PBEsol on HSE06 geometries run on hexagonal gallium nitride, complex formed by a cadmium dopant on a gallium site and a sulfur dopant on a nitrogen site (Cd_Ga–S_N), charge +1, spin 1/2, about C1 symmetry, nucleus: Ga with 4 N at 1.92 to 1.96 Å, 5.21 Å from the atom with the most spin finished: nuclear quadrupole coupling constant (NQCC) of gallium-69 = -7.34 MHz, spin density integrated over the atom's Voronoi cell = 0.003 electrons
r2SCAN on HSE06 geometries run on beta-gallium(III) oxide (C2/m, monoclinic), complex formed by a lithium dopant on a gallium site and lithium at an interstitial site (Li_Ga–Li_i), charge 0, spin 1/2, on the Ga site with 4 O at a mean 1.84 Å, about C1 symmetry, nucleus: Ga with 4 O at 1.82 to 1.86 Å, 3.31 Å from the atom with the most spin (remark: a lower, rearranged state exists) finished: nuclear quadrupole coupling constant (NQCC) of gallium-69 = 16.0 MHz, spin density integrated over the atom's Voronoi cell = -0.002 electrons